Computed values

With transition-state theory on optB88-vdW//r2SCAN+rVV10, we obtain for H2 adsorbed on product surface of O-H* + MoF$_6$ → O-MoF$_5$* + HF on methylated amorphous SiO$_2$ (a model for SiOCH with 2.8 Si-CH$_3$ and 1.4 OH per square nanometer) (1.45 nm² cell) (remark: not checked against measurements; one patch of a glass that a learned potential made; the slab may have a lower form) a Arrhenius activation energy of molecular desorption (250 °C) of 0.06 eV, a log10 of the rate constant of molecular desorption in s⁻¹ (150 °C) of 11.7, a log10 of the rate constant of molecular desorption in s⁻¹ (250 °C) of 11.8, a log10 of the rate constant of molecular desorption in s⁻¹ (350 °C) of 11.9 and a log10 of the rate constant of molecular desorption in s⁻¹ (450 °C) of 11.9.